Calculated properties

| Formula | Case | Functional | Remark | Bond cleavage energy at 0 K [eV] |
|---|---|---|---|---|
| gas-phase dissociation Y(OH)(OEt)2 → Y(OH)(OEt) + OEt | - | PBE0-D3(BJ)//ωB97X-D3(BJ) | not checked against measurements; a structure keeps a stray imaginary mode | 4.47 |
| gas-phase InCl$_{2}$(hfac) → InCl$_{2}$ + hfac | hfac: hexafluoroacetylacetonato | r2SCAN-D4//ωB97X-D3(BJ) | not checked against measurements | 3.68 |
| reaction NbCl$_{5}$(AsH$_{3}$)(g) → NbCl$_{4}$(AsH$_{3}$)(g) + Cl(g) | - | CCSD(T)//ωB97X-D3(BJ) | not checked against measurements | 2.92 |
| gas-phase dissociation BMe3(OMe2) → BMe3 + Me2O | - | B2GP-PLYP-D3(BJ)//ωB97X-D3(BJ) | not checked against measurements | 0.15 |
| gas-phase dissociation Te(NH2)(NEt2) → Te(NEt2) + NH2 | - | ωB97M-V//ωB97X-D3(BJ) | not checked against measurements | 2.19 |
| gas-phase dissociation LaH(NEtMe)2 → LaH(NEtMe) + NEtMe | - | r2SCAN-D4//ωB97X-D3(BJ) | not checked against measurements | 3.28 |
| gas-phase dissociation MgCp(OtBu) → Mg(OtBu) + Cp | - | PBE0-D3(BJ)//ωB97X-D3(BJ) | not checked against measurements | 3.40 |
| gas-phase dissociation V(vinyl)4 → V(vinyl)3 + C2H3 | - | B2GP-PLYP-D3(BJ)//ωB97X-D3(BJ) | not checked against measurements | 2.47 |
| gas-phase dissociation Ti(NMe2)3(SMe) → Ti(NMe2)2(SMe) + NMe2 | - | PBE0-D3(BJ)//ωB97X-D3(BJ) | not checked against measurements | 3.28 |
| gas-phase dissociation Sn(NHMe)(NEtMe) → Sn(NHMe) + NEtMe | - | CCSD(T)//ωB97X-D3(BJ) | not checked against measurements | 2.73 |
| the gas-phase dissociation InCl2(NMe3) → InCl(NMe3) + Cl | - | CCSD(T)//ωB97X-D3(BJ) | not checked against measurements | 2.36 |
| gas-phase dissociation S(OH)(OtBu) → S(OtBu) + OH | - | B2GP-PLYP-D3(BJ)//ωB97X-D3(BJ) | not checked against measurements | 2.98 |
| isolated pyridine adduct TiCl$_{4}$(py) with one Cl atom split off to give TiCl$_{3}$(py) | py: pyridine | r2SCAN-D4//ωB97X-D3(BJ) | not checked against measurements | 3.44 |
| the gas-phase dissociation Ir(Me-amd) → Ir + Me-amd | Me-amd: N,N'-dimethylacetamidinato | CCSD(T)//ωB97X-D3(BJ) | not checked against measurements; includes a large, rough spin-orbit shift | 3.18 |
| gas-phase dissociation MgCp(NEt2) → MgCp + NEt2 | - | r2SCAN-D4//ωB97X-D3(BJ) | not checked against measurements | 2.77 |
| the gas-phase dissociation CoF(iPr-amd) → CoF + iPr-amd | iPr-amd: N,N'-diisopropylacetamidinato | PBE0-D3(BJ)//ωB97X-D3(BJ) | not checked against measurements; a ground state's spin is unsure | 4.05 |